Calculations on Cr3Mo3Si2 in R-3 (uniaxial strain ∥ [1-100]: +1%) with CHGNet 0.3.0 (machine-learned potential) yield an energy relative to the unstrained structure of 0.662 meV per atom and a stress along the uniaxial loading direction (positive for tension) of 1.549 GPa. With MACE-MPA-0 (machine-learned potential), we obtain for Li6PO5I in F-43m (+2% (001) biaxial strain) an energy relative to the unstrained structure of 3.416 meV per atom and a ⟨σ_∥⟩ (tension positive) of 2.210 GPa. With r2SCAN, we obtain for orthorhombic CsPbBr3 (uniaxial strain ∥ [001]: +1%) an energy relative to the unstrained structure of 0.184 meV per atom and a stress along the uniaxial loading direction (positive for tension) of 0.177 GPa. Calculations on In6GaAs6Sb in R3m (+1.2% (0001) biaxial strain) with PET-OMat-S (machine-learned potential) yield an energy relative to the unstrained structure of 2.563 meV per atom and a ⟨σ_∥⟩ (tension positive) of 1.135 GPa. With PBEsol, we obtain for Pb4CdS4Te in I4/m (+1% [100] uniaxial strain, lateral dimensions fixed) an energy relative to the unstrained structure of 0.746 meV per atom and a stress along the uniaxial loading direction (positive for tension) of 1.007 GPa. With PET-OMat-S (machine-learned potential), we obtain for Lu2Mo2C3 in C2/m (-1.5% (001) biaxial strain) an energy relative to the unstrained structure of 7.037 meV per atom and a ⟨σ_∥⟩ (tension positive) of -5.328 GPa. With PET-OMat-S+D3(BJ) (machine-learned potential), we obtain for Ga5Al3TeSe7 in P3m1 (-0.75% (0001) biaxial strain) an energy relative to the unstrained structure of 0.935 meV per atom and a ⟨σ_∥⟩ (tension positive) of -0.813 GPa. Calculations on Ag9InSn2 in P-6m2 (+3% (0001) biaxial strain) with r2SCAN (remark: doubtful) yield an energy relative to the unstrained structure of 13.38 meV per atom. Calculations on Mn5Ni in Amm2 (uniaxial strain ∥ [010]: +3%) with SevenNet-0 (machine-learned potential) yield an energy relative to the unstrained structure of 4.407 meV per atom and a stress along the uniaxial loading direction (positive for tension) of 3.865 GPa. With SevenNet-l3i5 (machine-learned potential), we obtain for ZrRhAl5 in P4/mmm (-1.6% biaxial strain in the (100) plane) an energy relative to the unstrained structure of 5.442 meV per atom and a ⟨σ_∥⟩ (tension positive) of -3.214 GPa. Calculations on TaTiIr10 in Pmmm ((001) in-plane biaxial strain of +2%, no out-of-plane cell relaxation) with PET-OMat-S (machine-learned potential) yield an energy relative to the unstrained structure of 25.03 meV per atom and a ⟨σ_∥⟩ (tension positive) of 12.85 GPa. Calculations on A15 Cr3Si (+1% (001) biaxial strain) with r2SCAN (remark: doubtful) yield an energy relative to the unstrained structure of 4.002 meV per atom.